Computed values

- WMo (Cmme): PBE (remark: without LO-TO splitting) highest zone-center phonon frequency 247 cm⁻¹